reaction of the NH2O⁻ ion with SiH(GeH3)2-H (a cluster model of SiGe) in water that breaks the Si-H bond, 3 additional explicit water molecules, 1 M etchant, associative mechanism | PBE0-D3(BJ)/SMD//B3LYP-D4 (remark: this method missed its lab check; the change with temperature is unreliable) | log10 of the Eyring rate per bond in s⁻¹ (80 °C, 1 mol/L of etchant) 0.5
Pt-Al compound Pt2Al3 [P-3m1], freestanding (0001) thin film (t = 2.08 nm), 20 atomic layers thick, terminated on each side by Al 0.97 Å above the next Pt plane before relaxation, current in the [11-20] direction at 300 K | PBEsol + non-self-consistent spin-orbit coupling on rescaled r2SCAN geometries (remark: not checked against measurements) | ballistic conductance per width 12.5 G₀/nm | ballistic conductance per cross-sectional area 0.468 ×10¹⁵ S/m² | ratio to the bulk's ballistic conductance per area 0.979 | ratio to the bulk's conductivity (at the same constant relaxation time) 0.928
Sb 3-atom cluster on dimerized Si(100)-(2×1) carrying a single H on every dimer atom, most favorable adsorption geometry found, cluster unreacted with the surface | rev-vdW-DF2 (remark: the same calculation in r2SCAN+rVV10 missed its lab check; rests on an intact structure that is metastable against reacting with the surface) | binding energy per atom against isolated adatoms (positive if bound) 1.55 eV | energy to detach one atom as an isolated adatom 2.04 eV | binding energy per atom against free atoms (positive if bound) 2.04 eV
monoclinic hafnium oxide, Lu(Hf)-Sc(Hf) complex, charge -1, spin 1/2, about C1 symmetry, nucleus: O with 3 Hf at 2.04 to 2.19 Å, 2.71 Å from the atom with the most spin | HSE06 hybrid DFT (remark: this charge is never the stable one) | isotropic ¹⁷O hyperfine coupling a -10.9 MHz | axial ¹⁷O hyperfine coupling b (A∥ = a + 2b) -8.87 MHz | net spin on the atom (in its Voronoi cell) 0.050 electrons | net s spin on the atom (in its PAW sphere) 0.002 electrons | net p spin on the atom (in its PAW sphere) 0.046 electrons
α-alumina, C(O)-Ca(Al) complex, charge 0, spin 1/2, about C1 symmetry, nucleus: O with 3 Al at 1.82 to 2.07 Å, 2.38 Å from the atom with the most spin | HSE06 hybrid DFT (remark: this charge is never the stable one) | isotropic ¹⁷O hyperfine coupling a -77.9 MHz | axial ¹⁷O hyperfine coupling b (A∥ = a + 2b) -19.1 MHz | quadrupole coupling eQVzz/h of ¹⁷O 2.48 MHz | field-gradient asymmetry η 0.65 | net spin on the atom (in its Voronoi cell) 0.115 electrons | net s spin on the atom (in its PAW sphere) 0.010 electrons
isolated Pd adatom at the B-type step (triangular microfacet) on Hf(0001) | DFT (PBEsol) (remark: the same calculation in r2SCAN+rVV10 missed its lab check on barriers) | hopping barrier on the upper terrace 0.249 eV | hopping barrier along the step's foot 0.121 eV | barrier for descending the step by a hop, from its upper edge 1.389 eV | Ehrlich-Schwoebel barrier by a hop (descent saddle less terrace saddle) 1.139 eV | barrier for descending the step by exchange, from its upper edge 0.685 eV | Ehrlich-Schwoebel barrier by exchange (descent saddle less terrace saddle) 0.435 eV
niobium phosphide [I41md], freestanding (100) thin film (t = 0.67 nm), 4 atomic layers thick, top surface covered by an ordered chlorine overlayer at 2.6 atoms nm⁻², T = 300 K, current ∥ [010] | PBEsol on rescaled r2SCAN geometries (remark: not checked against measurements) | ballistic conductance per width (Fermi level shifted by -0.2 eV) 3.72 G₀/nm | ballistic conductance per width (Fermi level shifted by -0.1 eV) 3.40 G₀/nm | ballistic conductance per width (Fermi level shifted by +0.1 eV) 3.74 G₀/nm | ballistic conductance per width (Fermi level shifted by +0.2 eV) 2.76 G₀/nm
a-InGaZnO4, reaction Ga-O + CH3OH → Ga-OCH3 + H-O of one molecule with one Ga-O bond, one representative 1.86 Å bond, the attacked gallium having 5 O neighbours and the leaving O having 2 Ga, 1 In and 1 Zn neighbours at 91°, 100° and 158° from the bond | PBE0-D3(BJ) on r2SCAN+rVV10 geometries (remark: the same calculation in r2SCAN+rVV10 missed its lab check on reaction energies; a learned potential made the glass; other bonds change too; the search is unsure in glasses with a metal; the attacked bond doesn't fully break; includes a lasting rearrangement of the glass) | reaction energy (from the free gas and the empty glass, negative if favourable) 2.23 eV
amorphous WO3, one H2 molecule | r2SCAN on r2SCAN+rVV10 geometries (remark: not checked against measurements; a learned potential made the glass; its cells are open ones, with large voids; in some cells a structure isn't fully relaxed) | solution energy at the lowest site (from the free gas, negative if bound, median over 3 cells) -0.07 eV
clean Rh(111), band of the umbrella of CH3 bonded to Al and Rh (one mode per cell) at the reacting site after the step AlMe3 → AlMe2* + Me*, lateral cell size 1.0 nm² | rev-vdW-DF2 (remark: not checked against measurements; the product may have lower forms) | infrared intensity (per cell, field normal to the surface) 0.6 km/mol
one chlorine atom introduced into the amorphous Ta4N5 structure, in one cell, at the highest saddle of the easiest endless path, with nearby atoms Ta 2.47, N 2.53, N 2.55, Ta 2.55, N 2.58, Ta 2.60, Ta 2.78, N 2.81, Ta 2.81, Ta 2.96 Å away, without zero-point energy | PBEsol on rescaled r2SCAN geometries (remark: not checked against measurements; a most stable site has a host atom moved to another place, and a lower one may have been missed; an unconverged hop may be higher; for H in metallic glasses such barriers are mostly above the measured ones; a learned potential made the glass) | activation energy of diffusion 3.69 eV
zinc oxide, Cu(Zn)-Na(Zn) complex, charge 0, spin 1, about Cs symmetry, nucleus: Zn with 4 O at 1.95 to 2.03 Å, 3.22 Å from the atom with the most spin, mean of 2 alike | DD-PBE0 on HSE06 geometries (remark: the isotropic part lacks core polarization) | isotropic ⁶⁷Zn hyperfine coupling a -2.94 MHz | axial ⁶⁷Zn hyperfine coupling b (A∥ = a + 2b) 0.40 MHz
clean Mo(110), band of the antisymmetric Si-F stretch of F bonded to Mo and Si (one mode per cell) at the reacting site before the step F* + SiF3* → SiF4 (earlier: SiF4 dissociates at its bond to F), lateral cell size 1.1 nm² | rev-vdW-DF2 (remark: not checked against measurements) | infrared intensity (per cell, field normal to the surface) 4.2 km/mol
Si/graphene (single atom, free-standing sheet, C₆-ring vacancy with its 6 edge atoms replaced by O) | HSE06-D3(BJ) on r2SCAN+rVV10 geometries (remark: barely checked against measurements; bonds of the sheet break open) | energy relative to an adatom on the pristine sheet (at its deepest site) -2.24 eV
Hf0.5Zr0.5O2 (polar orthorhombic Pca2₁) doped with Mg on 6.25% of the cation sublattice and charge-balanced by vacancies on 3.12% of O sites, film orientation (111), biaxial strain +2%, one Hf15Zr15Mg2O62 SQS, switching path: uniform, via tetragonal | r2SCAN meta-GGA (remark: not checked against measurements; the tetragonal structure is distorted) | switching barrier 21.6 meV per formula unit | energy of the reversed state relative to the start, with the dopants left in place -3.8 meV per formula unit | spontaneous polarization (half the charge switched along c) 39.7 μC/cm²
TiN/o-Hf0.5Zr0.5O2/TiN stack in short circuit ((001)-oriented Pca2_1 film, N-terminated (111) electrodes), cation-ordered monodomain film of 8 cation layers, rocksalt TiN electrodes strained to the film lattice, sharp interfaces, P relative to cubic fluorite | r2SCAN+rVV10 (remark: not checked against measurements) | lower principal strain of the electrode to fit the film (positive if tensile) 1.2 % | higher principal strain of the electrode to fit the film (positive if tensile) 1.4 %
amorphous ternary oxide containing gallium and zinc in a mole ratio of 5 to 1, Ga atom (with a share of the trapped electrons; neighbours O at 1.84, 1.84 and 1.87 Å; nearest metal Ga at 2.40 Å; 1.68 Å from the defect) at an O vacancy (charge 0; the missing O was bonded to 2 Ga and 1 Zn; nearest metals Ga at 1.6 Å, Ga at 1.7 Å, Zn at 2.6 Å, Ga at 3.0 Å and Ga at 3.3 Å) | r2SCAN ΔSCF (remark: not checked against measurements; a learned potential made the glass) | core-level Ga 2p binding-energy shift (relative to its element's mean in the defect-free film) -0.70 eV
bond-breaking step N2O* → N2* + O* on chlorine-precovered iridium (111), 7.8 Cl nm⁻², simulation cell of 1.03 nm² in the surface plane | r2SCAN+rVV10//rev-vdW-DF2 (remark: the same calculation in rev-vdW-DF2 missed its lab check on clean surfaces' barriers; the layer rearranges into a higher form than its reference, and a lower one may exist; the search may have missed a lower arrangement of the layer; it binds differently on the clean surface) | energy of the transition state less that on the clean surface, both relative to the gas 0.92 eV
C replacing Ga near the interface between an Al2O3 overlayer and GaN(0001), 1.3 Å deep in GaN, interface 1, Ga-face (0001) GaN/Al2O3 | HISS (remark: one site in one model; shallow levels aren't counted; includes a wider rearrangement of the stack) | stable charge with the Fermi level at the VBM of GaN 1 e | stable charge with the Fermi level at the CBM of GaN -3 e
Ti(0001) with S at the transition state for inward diffusion, S coverage 1.9 atoms/nm², between the most stable surface site and the most stable subsurface site up to 2.15 Å deep | rev-vdW-DF2 (remark: magnetic, but relaxed without spin; a whole plane shifted sideways, so it may depend on the slab's size; rough, as the saddle is mainly a motion of other atoms) | vibrational frequency of S in the fixed host (lower of two modes across the path) 272 cm⁻¹ | vibrational frequency of S in the fixed host (higher of two modes across the path) 361 cm⁻¹
amorphous ternary oxide containing indium and gallium in a mole ratio of 1 to 1, O atom (bonded to 2 In and 2 Ga at 1.91 to 2.44 Å), undefected host, quenched structure no. 6 | LAK on r2SCAN geometries (remark: such values missed their lab check; a learned potential made the glass; the sign means little, as η is near 1) | quadrupole coupling C_Q of ¹⁷O -2.16 MHz
gas-phase reaction (MeCp)PtMe3 + HCl → Pt(CH3)3Cl + MeCpH, MeCpH: 1-methylcyclopentadiene | transition-state theory with Eckart tunneling on ωB97M-V//ωB97X-D3(BJ) (remark: this method missed its lab check on rates; a lower saddle may exist) | log10 of the reaction probability per collision (400 °C, high-pressure limit) -9.8
amorphous In-Ga-Zn oxide (In:Ga:Zn = 3:1:2), Ga atom (with a share of the trapped electrons; neighbours O at 1.91, 1.91 and 1.93 Å; nearest metal Zn at 2.42 Å; 1.98 Å from the defect) at an O vacancy holding one H (charge -1; as H on metal; the missing O was bonded to 1 In, 1 Ga and 2 Zn; nearest metals Ga at 2.0 Å, Zn at 2.1 Å, Zn at 2.1 Å, In at 2.5 Å and Ga at 3.3 Å) | LAK ΔSCF on r2SCAN geometries (remark: not checked against measurements; a learned potential made the glass; it may ionize in a larger cell; metals trap two of the electrons, and in HSE06 such forms are almost never as stable as charge +1; without the cell's charged background, about 0.2 eV higher per unit of positive charge) | core-level Ga 2p binding-energy shift (relative to its element's mean in the defect-free film) -0.69 eV
SiO2 α-quartz (0001) surface with 9.7 geminal SiOH per square nanometre after addition of 2.8 HCl per square nanometre, one impact of a neutral 25 eV Ar atom, incident along the normal, on a line that passes 1.88 Å from Cl 2.1 Å above the top and 0.48 Å from H 0.6 Å above the top, slab at 0 K, depths below the host's highest atom, negative above it | r2SCAN molecular dynamics (remark: one trajectory, not a mean) | depth of the projectile (at 39 fs) -1.48 Å | depth of the projectile (at 41.3 fs) -1.31 Å | depth of the projectile (at 87.5 fs) -0.18 Å | depth of the projectile (at 157.7 fs) -0.21 Å | depth of the projectile (at 232.4 fs) -1.15 Å | depth of the projectile (at 324.6 fs) -2.70 Å
borophosphosilicate glass (Si28B6P4O75, B:P:Si = 3:2:14), reaction Si-O + H2S → Si-SH + H-O of one molecule with one Si-O bond, at one 1.6 Å bond selected for low product energy, attacked Si coordinated by 4 O, leaving O by 1 B and 1 Si, Si–O–B angle 140° | transition-state theory on r2SCAN+rVV10 (remark: not checked against measurements; the glass is a bond-switching model; no tunnelling or back reaction) | log10 of the prefactor in s⁻¹ (including the zero-point term, 900 °C) 11.9
reaction SiH3N(CH3)2* → N(CH3)2* + SiH3* on Si-terminated CoSi2(111) precovered with 4.0 (Cp) per nm², simulation cell of 1.49 nm² in the surface plane | optB88-vdW//rev-vdW-DF2 (remark: the same calculation in rev-vdW-DF2 missed its lab check on clean surfaces' barriers; an adsorbed state may be short-lived; the layer has a lower arrangement that the search missed; the barrier may be too high, as the path starts above the reactants' lowest state; the barrier may be too low, as DFT didn't follow the whole path) | activation barrier from the adsorbed reactant 2.56 eV
a-SiO2 between two Ru(0001) contacts (1.1 extra O/nm²), O atom (bonded to 1 Si at 1.58 Å and 1 La at 2.25 Å with an angle of 110°; bonded to the added La; 3.5 Å into the amorphous SiO2 from the electrode's outer plane) at La on Si's site (2.8 Å into the amorphous SiO2 from the electrode's outer plane) in a stack | LAK ΔSCF on r2SCAN geometries (remark: atoms' shifts narrowly missed their lab check; one small model of the interface) | core-level O 1s binding-energy shift (relative to the same atom without the defect) -2.02 eV
aqueous [Ce(C5H7NO4)(H2O)5]⁺ ion, square antiprismatic, doublet, ligand bound by 1 amine N and 2 carboxyl O; ligand, in any protonation state: L-glutamate | ωB97M-V/SMD//B3LYP-D4 with no outer waters | HOMO energy -8.773 eV | LUMO energy (may be a diffuse state) 0.342 eV | continuum solvation energy -520.7 kJ/mol | dipole moment (about the center of mass) 25.49 D
the gas-phase protolysis Ru(acac)2(CO)2 + H2O2 → Ru(acac)(OOH)(CO)2 + Hacac, Hacac: acetylacetone (enol), acac: acetylacetonate | r2SCAN-D4//ωB97X-D3(BJ) (remark: the same calculation in ωB97M-V missed its lab check on transition metals' reaction enthalpies) | reaction enthalpy at 298 K 75.4 kJ/mol
slab model of the orthorhombic Pca21 Hf0.5Zr0.5O2 (111) surface (free-standing, 3 cation layers), polar c axis, alternating Hf/Zr planes, 4 × (O → 2 F) per 45 Å² surface cell on each side | HSE06 on r2SCAN+rVV10 geometries (remark: this method missed its lab check; it may have no barrier to the lower form; only metastable; the k-mesh can miss a band edge) | ionisation energy (from the bulk band edge, polarization's negative face) 10.88 eV
V_O+H complex in a-InSiO with In:Si = 5:1, site mean, EF set to the CBM, μ values = ½E(O2) and ½E(H2) | HSE06 hybrid DFT (remark: a learned potential made the glass; not checked against measurements) | formation energy (charge +1) 2.93 eV
(10-10) surface of ruthenium carrying 1.1 O per nm² on the terrace, etch step *RuO3 + *O → RuO4(g) (the Ru is an adatom, and takes O from the terrace), lateral cell area of 0.92 nm² | r2SCAN+rVV10 (remark: not checked against measurements; its electronic state is in doubt; r2SCAN+rVV10's magnetism here may be an artefact) | reaction energy (to the adsorbed products, before desorption) 0.08 eV | desorption energy of the gaseous product 7.76 eV